hydroxylated w-ZnO(0001) with a bridging OH coverage of 5.6 nm⁻², C atom (in C6H6N; bonded to H and 2 C; one of 5 alike) of the adsorbed product of the step OH* + aniline → NHPh* + H2O, coverage 0.92 per nm² by HSE06 ΔSCF on r2SCAN+rVV10 geometries (remark: not checked against measurements; the slab has an unscreened polarization field; the product may have lower forms) → core-level C 1s binding-energy shift (relative to C bonded to H and 2 C in gaseous aniline, C-C 1.39 to 1.40 Å) -2.41 eV
the second transition state in the aqueous cleavage of the Hf-O bond of HfF3-OHf(OH)3 (a cluster model of HfO2) by HF2⁻, 3 further explicit waters, etchant at 1 mol/L, a path on which the metal first binds the new group; at this point: Hf-F forms and H transfer by ωB97M-V/SMD//B3LYP-D4 → Hf-O Wiberg bond order (bond to the leaving group) 0.48, intrinsic atomic orbital charge on the central Hf 1.87 e, intrinsic atomic orbital charge on the leaving O -0.82 e, Hf-F Wiberg bond order (forming bond) 0.11
Ir(EtCp)(CO)2 adsorbed on Ir(111) precovered with 5.6 CO per nm², 1.61 nm² cell by optB88-vdW//rev-vdW-DF2 (remark: the same calculation in rev-vdW-DF2 missed its lab check on clean surfaces; an adsorbate's ring lies on the surface, and has nearly left its metal; it binds differently on the clean surface) → change in adsorption energy from the clean surface (positive if weaker) 0.87 eV
tetragonal TiO2 (titanium dioxide) [P42/mnm, tetragonal], rutile-type structure, in shear on (110) along [001], other stresses relaxed by r2SCAN meta-GGA (remark: this method missed its lab check; in r2SCAN an instability sets in before the peak) → ideal shear strength (first peak of the true stress) 23.2 GPa, ratio of the ideal strength to the shear modulus 0.181
Cl/Si(100)-(2×1) (1 ML, one Cl per dimer atom), C atom (in C4H11O3P; bonded to 3 H and C) of reacted BuPO3H2 (bonded to the surface, from which Cl came loose), coverage 0.42 per nm² by HSE06 ΔSCF on r2SCAN+rVV10 geometries (remark: its lab check passed, but had no case like this; other products may be lower) → core-level C 1s binding energy (from the vacuum level of the adsorbate-free surface, calibrated to one measured line) 290.24 eV
monoclinic hafnium oxide, Sc_Hf-Si_Hf, charge -2, spin 1/2, about C1 symmetry, nucleus: O with 3 Hf at 2.06 to 2.15 Å, 2.78 Å from the atom with the most spin by HSE06 hybrid DFT → principal ¹⁷O hyperfine value (smallest in size) -25.7 MHz, principal ¹⁷O hyperfine value (middle in size) -25.8 MHz, principal ¹⁷O hyperfine value (largest in size) -34.0 MHz, core-polarization part of the isotropic ¹⁷O hyperfine coupling 1.52 MHz
Si0.5Ge0.5(100) with every dimer's Si capped by OH and its Ge by H, the OH groups on alternate sides of the row, band of the Si-O stretch of OH bonded to Si (2 modes per cell) at the reacting site after the step O-H* + MoO2Cl2 → O-MoO2Cl* + HCl, 1.2 nm² cell by r2SCAN+rVV10 (remark: one random arrangement of the alloy; the product may have lower forms) → harmonic wavenumber (intensity-weighted mean) 833 cm-1, harmonic wavenumber with D in place of H 852 cm-1
substrate-free alpha-Al2O3 film (R-3c corundum) with (10-10) orientation and 12 layers of cations, indexed on a 4.8 × 4.8 × 13.0 Å cell, with 2 × (3 O replaced by 2 N) on each face per 62 Å² cell by r2SCAN+rVV10 (remark: not checked against measurements) → mean cation Bader charge in cation layer 1 (counted from the surface, mean of both faces) 2.41 e, mean cation Bader charge in cation layer 2 (counted from the surface, mean of both faces) 2.46 e, mean cation Bader charge in cation layer 3 (counted from the surface, mean of both faces) 2.49 e, mean cation Bader charge in cation layer 4 (counted from the surface, mean of both faces) 2.52 e, mean cation Bader charge in cation layer 5 (counted from the surface, mean of both faces) 2.52 e, mean cation Bader charge in cation layer 6 (counted from the surface, mean of both faces) 2.52 e
MgO [Fm-3m], Re on Mg's site, in its lowest form at each charge by DD-r2SCAN (remark: the supercell may bias an open shell's anisotropy; not checked against measurements) → slope of the formation energy with tensile biaxial strain in the (001) plane (charge 0, minimum over orientations) -71 meV/%, slope of the formation energy with tensile biaxial strain in the (001) plane (charge 0, maximum over orientations) -38 meV/%, slope of the formation energy with tensile strain under uniaxial stress along [110] (charge 0, minimum over orientations) -33 meV/%, slope of the formation energy with tensile strain under uniaxial stress along [110] (charge 0, maximum over orientations) -18 meV/%
thermal ALD of Ni2Al3 on Al-terminated Ni2Al3(10-11) from Ni(dmap)2, then Al(CH3)3, doses: 10 Pa for 2 s then 100 Pa for 10 s, with 5 s purges, dmap: 1-dimethylamino-2-propoxide by a mean-field microkinetic model on RPBE//rev-vdW-DF2 (worse than guessing on published processes) (remark: this model missed its lab check; growth from the precursor alone may be false; the precursor already loosens a ligand as it lands; the model has no sink for the precursor's carbon, so any that stays limits growth; saturation is unsure, as dense layers rebuild the surface; no growth of Ni2Al3, with solid C favoured; that may be false, as this functional puts deposition too far uphill; a gap in growth may be false, as a full layer can jam in the model) → net Al growth per cycle (200 °C) 0.0095 atoms/nm², net Ni growth per cycle (200 °C) 0.00 atoms/nm²
TaN [P-6m2], Li migration by the vacancy mechanism, on Ta's site, paired with a vacancy of Ta, rich limits set by the pure elements or spontaneous vacancies, ignoring other compounds by r2SCAN meta-GGA (remark: this method missed its lab check; a structure wasn't relaxed in its final electronic state; diffusion in real samples may be far faster) → activation energy of diffusion with equilibrium vacancies (Ta-rich) 5.66 eV, activation energy of diffusion with equilibrium vacancies (N-rich) 3.01 eV
monoclinic B4C (boron carbide) [Cm, monoclinic], Pd_i by DD-RSH-CAM (remark: a lower state may be missing; a charge may not be stable; this method missed its lab check) → highest stable charge 2 e
TS geometry for migration of atomic chlorine into Cu(100), 1.7 Cl atoms/nm², between its most stable site on the surface and that 2.15 to 4.3 Å deep by rev-vdW-DF2 (remark: the saddle leads to a state with a displaced host atom) → largest displacement of a host atom 0.65 Å, strain energy of the host lattice 2.80 eV
hexagonal La2O3 [P-3m1], N on O's site next to Si on La's site, charge -2, at a 6-fold site of O, C1 but nearly Cs symmetry by r2SCAN meta-GGA → mean distance from Si to 2 O neighbours (for the defect's Si) 1.759 Å, bond length N-Si (at the defect) 1.804 Å, net spin moment 0 μB
orthorhombic HfSi2 (hafnium disilicide) [Cmcm, orthorhombic], O_i-Vac_Hf by LAK + defect scattering theory (remark: not checked against measurements; another form may be the real one; another form has nearly the same energy) → residual resistivity in the dilute limit (averaged over directions) 77.9 μΩ cm per at.%
a single O adatom on Nb(100) by transition-state theory on PBEsol with r2SCAN+rVV10's prefactor (remark: the same calculation in r2SCAN+rVV10 missed its lab check on barriers) → rate per path of hopping in the easiest direction (25 °C) 150 s⁻¹, rate per path of hopping in the easiest direction (100 °C) 20000 s⁻¹, rate per path of hopping in the easiest direction (250 °C) 5.3e+06 s⁻¹, rate per path of hopping in the easiest direction (400 °C) 1.2e+08 s⁻¹
cubic ordered Ga0.25Al0.75P [P-43m, cubic], Ta_Ga, an ordered alloy by r2SCAN meta-GGA → distance from the Ta atom to its nearest neighbour, P (charge +2) 2.41 Å, displacement of the Ta atom from the lattice site (charge +2) 0.01 Å, distance from the Ta atom to its nearest neighbour, P (charge +1) 2.44 Å, displacement of the Ta atom from the lattice site (charge +1) 0.01 Å, distance from the Ta atom to its nearest neighbour, P (charge 0) 2.46 Å, displacement of the Ta atom from the lattice site (charge 0) 0.01 Å
HfZrO4 [Pc], Al on Hf's site next to N on O's site, polar orthorhombic phase, Hf and Zr in alternate (001) planes, charge +1, spin 1/2, on the O site with 2 Hf and 1 Zr at a mean 2.11 Å, about C1 symmetry, nucleus: Zr with 6 O at 2.03 to 2.22 Å and 1 N at 2.36 Å, 2.36 Å from the atom with the most spin by r2SCAN on HSE06 geometries (remark: the isotropic part lacks core polarization; in a test radical the isotropic part was over 25% off the all-electron value) → axial ⁹¹Zr hyperfine coupling b (A∥ = a + 2b) 0.52 MHz
the aqueous cleavage of the Si-Ge bond of SiH(GeH3)2-GeH3 (a cluster model of SiGe) by NH2O⁻, 3 further explicit waters, etchant at 1 mol/L, associative path by ωB97M-V/SMD//B3LYP-D4 (remark: this method missed its lab check; ωB97M-V's barriers for Ge and SiGe are far above those from measured etch rates) → gas-phase electronic part of the Gibbs energy barrier at 25 °C -44.7 kJ/mol, continuum solvation part of the Gibbs energy barrier at 25 °C 63.7 kJ/mol, zero-point part of the Gibbs energy barrier at 25 °C -9.8 kJ/mol, thermal enthalpy part of the Gibbs energy barrier at 25 °C 2.2 kJ/mol, entropic (-TΔS) part of the Gibbs energy barrier at 25 °C 49.8 kJ/mol
initial complex of SiH2ClCH3 with Al(CH3)3 on the gas-phase ligand-exchange pathway to SiH2(CH3)2 + Al(CH3)2Cl, singlet by ωB97M-V//ωB97X-D3(BJ) (remark: not checked against measurements) → enthalpy at 298 K relative to the separated reactants -30.4 kJ/mol
amorphous Ta2O5 with 4.7 OH per nm², C atom (in C8H26HfN4; bonded to 3 H and N; C-N 1.46 Å) of reacted Hf(NMe2)4 (turned into C8H26HfN4 (with H2 from the slab, on O)), coverage 0.79 per nm² by r2SCAN on r2SCAN+rVV10 geometries (remark: one small patch, and a learned potential made the glass; the surface is metastable, as it has a lower form; other products may be lower) → Bader charge of C (ground state) 0.37 e, Bader charge of C (with the core hole, counting its charge) -0.79 e, adsorbate's gain of Bader electrons with the core hole (which overstates the charge transfer) 0.08
polar o-HfO2 co-doped on the cation sublattice with Ba (6.25%) and Mo (6.25%), stress-free, one quasi-random Hf28Ba2Mo2O64 cell, uniform polarization reversal with the polar and spacer layers swapping roles by r2SCAN meta-GGA (remark: not checked against measurements) → switching barrier 15.3 meV per formula unit, energy of the reversed state relative to the start, with the dopants left in place -7.9 meV per formula unit, spontaneous polarization (half the charge switched along c) 44.2 μC/cm²
gaseous Sc(OAc)3, name: tris(acetato)scandium by ωB97X-D3(BJ) → zero-point energy 4.220 eV
Nb at the (10-13)[1-210] symmetric tilt grain boundary of hcp Ru, one solute atom per 0.67 nm² by r2SCAN meta-GGA (remark: this method missed its lab check) → segregation energy from a substitutional site in bulk Ru (negative if bound) (most stable site) -0.59 eV
ligand redistribution Ti(CH3)Cl3(g) + Al(C2H5)3(g) → Ti(C2H5)(CH3)Cl2(g) + Al(C2H5)2Cl(g) by PBE0-D3(BJ) on a saddle from the learned potential OrbMol-v2 (remark: not checked against measurements; DFT didn't confirm this saddle) → transition-state electronic energy relative to the separated reactants (singlet path, step 2 of 2) -24.9 kJ/mol
C substituting for O, with H added, near the a-HfO2/a-In3GaZn2O8 interface, 2.5 Å into the amorphous In3GaZn2O8 from interface 1 by HSE06 hybrid DFT (remark: one site in one model; the passivant doesn't stay bonded at the defect; its depth differs with its charge) → net spin moment (charge state +4) 1 μB, largest Hirshfeld spin of one atom, on In (charge state +4) 0.23 μB
hydroxylated monoclinic ZrO2(001), with 7.5 bridging OH per nm², reaction O-H* + O-Hf(C5H5)(NMe2)2* → (O)2Hf(C5H5)(NMe2)* + HNMe2 (later ligand exchange; following O-H* + HfCp(NMe2)3 → O-Hf(C5H5)(NMe2)2* + HNMe2; the grafted Hf is bonded to two O and one OH of the surface), 1.07 nm² cell by r2SCAN+rVV10 (remark: this method missed its lab check on barriers; the path ends above the lowest product, and the step's own rise may be far lower) → overall barrier (largest rise from any state to a later one, desorption included) 0.94 eV
subsurface interstitial N under the Si-terminated NbSi2(10-12) surface, the most weakly bound atom of an adsorbed layer of 4.9 N atoms/nm² (5 per cell), with the others left on the surface, most stable site 2.15 to 4.3 Å deep by BEEF-vdW on rescaled rev-vdW-DF2 geometries (remark: the same calculation in rev-vdW-DF2 missed its lab check on pure metals) → energy relative to N on the surface 1.67 eV
atomic H adsorbed on Si-terminated MnP-type RhSi(011) (axes b < a < c) precovered with 15.2 Si per nm², 1.58 nm² cell by optB88-vdW//rev-vdW-DF2 (remark: the same calculation in rev-vdW-DF2 missed its lab check on clean surfaces) → formation energy (against H2(g)) -0.45 eV, change in adsorption energy from the clean surface (positive if weaker) -0.14 eV
surface Ti–CH3CH(CH3)O bond scission, Ti(CH3CH(CH3)O)4* → Ti(CH3CH(CH3)O)3* + CH3CH(CH3)O*, on Si/Ti-terminated Ti5Si3(0001) by harmonic transition-state theory on rev-vdW-DF2 (remark: this method missed its lab check on barriers; the program warned about an electronic state) → log10 of the forward rate constant in s⁻¹ (200 °C) 9.2, log10 of the forward rate constant in s⁻¹ (300 °C) 9.9, log10 of the forward rate constant in s⁻¹ (400 °C) 10.3, log10 of the backward rate constant in s⁻¹ (300 °C, per site at unit coverages) -5.9, log10 of the reaction probability per collision from the gas (300 °C) 0.0
bixbyite yttrium oxide, Sb_Y, on the Y site with 6 O neighbours at a mean 2.28 Å, net spin 1 μB at charge +1 and 0 μB at charge 0 by HSE06 hybrid DFT (remark: one charge is never the lowest (negative U)) → transition level above valence band (+1/0) 2.63 eV, transition level below conduction band (+1/0) 3.03 eV
AlN (10-10) slab with every top Al bonded to one NH2 and every top N to one H, plus 6.5 adsorbed HF per nm², removal of one surface atom as NH3(g), 0.93 nm² cell by r2SCAN+rVV10 (remark: not checked against measurements; an upper bound) → removal energy (at the easiest site found, with any ligands taken from the surface) 0.41 eV